Calculated properties

formula, case, method, remark, result
Mo(CH3NCH2)(N(CH3)2)3 adsorbed on Si-terminated hexagonal MoSi2(10-11), -, rev-vdW-DF2, "some starts fell apart, so it may be short-lived", minimum bond length from adsorbed-species molybdenum to surface silicon 2.59 angstrom; minimum bond length from adsorbed-species carbon to surface silicon 1.95 angstrom; minimum bond length from adsorbed-species nitrogen to surface silicon 1.81 angstrom; length of the longest Mo-N bond within the adsorbed species 2.46 angstrom; length of the longest C-N bond within the adsorbed species 1.49 angstrom
Mo((CH3)3CN)2(CH3NCH2)(N(CH3)2) adsorbed on Si-terminated Mo5Si3(110), -, rev-vdW-DF2, -, minimum bond length from adsorbed-species molybdenum to surface silicon 2.49 angstrom; shortest Mo_ads–Mo_surf distance 3.19 angstrom; minimum bond length from adsorbed-species carbon to surface molybdenum 2.23 angstrom; minimum bond length from adsorbed-species nitrogen to surface molybdenum 2.14 angstrom; minimum bond length from adsorbed-species nitrogen to surface silicon 1.92 angstrom; minimum bond length from adsorbed-species hydrogen to surface molybdenum 2.02 angstrom
MoO2Cl2 on the Si-terminated (110) surface of Mo3Si, -, rev-vdW-DF2, -, minimum bond length from adsorbed-species molybdenum to surface silicon 2.37 angstrom; shortest Mo_ads–Mo_surf distance 2.69 angstrom; minimum bond length from adsorbed-species chlorine to surface molybdenum 2.76 angstrom; minimum bond length from adsorbed-species oxygen to surface silicon 1.70 angstrom; minimum bond length from adsorbed-species oxygen to surface molybdenum 2.20 angstrom; molybdenum–chlorine bond length in the adsorbate 2.54 angstrom
MoCl5 on Si-precovered Mo(110) (10.7 Si/nm²), 1.12 nm² cell, rev-vdW-DF2, an adsorbed state may be short-lived; it may split as it lands, minimum bond length from adsorbed-species molybdenum to surface silicon 2.48 angstrom; minimum bond length from adsorbed-species chlorine to surface silicon 2.21 angstrom; length of the longest Mo-Cl bond within the adsorbed species 2.54 angstrom